Computed values

the gas-phase reaction SiMe3(OMe) → SiMe3 + OMe
functional: ωB97M(2)//PBE0-D3(BJ)
remark: not checked against measurements
BDE_298: 493.7 kJ mol⁻¹

the gas-phase reaction AlCl2(NEt2) → AlCl2 + NEt2
functional: ωB97M(2)//PBE0-D3(BJ)
remark: not checked against measurements
BDE_298: 389.8 kJ mol⁻¹

gas-phase reaction BCl2(OSiH3) → BCl(OSiH3) + Cl
functional: PBE0-D3(BJ)
remark: not checked against measurements
BDE_298: 494.0 kJ mol⁻¹
ΔS of reaction at T = 298 K and p = 1 bar: 143 J/(mol K)

the gas-phase reaction BCl2(iPr-amd) → BCl2 + iPr-amd, iPr-amd: N,N'-diisopropylacetamidinato
functional: r2SCAN-D4//PBE0-D3(BJ)
remark: not checked against measurements
BDE_298: 484.7 kJ mol⁻¹

gas-phase reaction ZrCl3 → ZrCl2 + Cl
functional: r2SCAN-D4//PBE0-D3(BJ)
remark: not checked against measurements; a ground state's spin is unsure
BDE_298: 513.8 kJ mol⁻¹

the gas-phase reaction InEtCl2 → InCl2 + Et
functional: r2SCAN-D4//PBE0-D3(BJ)
remark: not checked against measurements
BDE_298: 216.1 kJ mol⁻¹

the gas-phase reaction SiH2F2 → SiHF2 + H
functional: CCSD(T)//PBE0-D3(BJ)
BDE_298: 405.6 kJ mol⁻¹

gas-phase reaction Ca(acnac)2 → Ca(acnac) + acnac, acnac: 4-methylamino-3-penten-2-onato
functional: PBE0-D3(BJ)
remark: not checked against measurements
BDE_298: 453.3 kJ mol⁻¹
ΔS of reaction at T = 298 K and p = 1 bar: 200 J/(mol K)